Task: estimate the HSE06-D3(BJ)//r2SCAN+rVV10 result for the etch step (*Ge)2(*SiH)Ge(OH) + H2O(g) → (*Ge)(*SiH)Ge(OH)2 + *GeH (H2O breaking the Ge-Ge back bond) on Si$_{0.5}$Ge$_{0.5}$(100)-(2×1):H (one H per dimer atom) (in-plane cell area of 1.22 nm²) (remark: r2SCAN+rVV10 missed its lab check on barriers; one random arrangement of the alloy).
Answer: energy barrier from the adsorbed reactants to the transition state 1.76 eV, transition-state energy minus the sum of the isolated reactant energies 1.31 eV and reverse barrier 0.81 eV

Task: estimate the HSE06-D3(BJ)//r2SCAN+rVV10 result for the reaction Ge-O-H* + HfCl4 → Ge-O-HfCl3* + HCl (next cycle's ligand exchange; following O-H* + GeCl4 → O-GeCl3* + HCl and then O-GeCl3* + H2O → O-GeCl2(OH)* + HCl and then O-GeCl2(OH)* + H2O → O-GeCl(OH)2* + HCl and then O-GeCl(OH)2* + H2O → O-Ge(OH)3* + HCl; the grafted Ge is bonded to one O of the surface) on silanol-terminated SiO$_2$(101) in the α-cristobalite structure, α$_{OH}$ = 4.9 OH/nm² (single silanols only) (surface supercell of 1.63 nm²) (remark: not checked against measurements).
Answer: adsorption energy before reaction (negative if bound) -1.50 eV, energy change on going from the separated reactants to the separated products -0.35 eV, reaction energy from separated reactants to separated products, best site found -0.61 eV, E(adsorbed products) − E(separated reactants), before desorption -0.80 eV and desorption energy of the gas-phase product 0.45 eV

Q: What does ωB97M-V//ωB97X-D3(BJ) give for gaseous W(CF3)F5 (name: pentafluoro(trifluoromethyl)tungsten)?
A: The cation relaxation energy (E$_{rearranged}$ − E$_{neutral}$ geometry) is -3.02 eV and the energy change on structural relaxation of the anion after vertical electron attachment is -0.85 eV.

Task: estimate the ωB97X-D3(BJ) result for gaseous AsHMe2⁺ (doublet, cation of: dimethylarsine).
Answer: r(As-H) (center to ligand) 1.499 Å, r(As-C) (center to ligand) 1.914 Å, C–As–C angle 114 deg and θ(C–As–H) 111 deg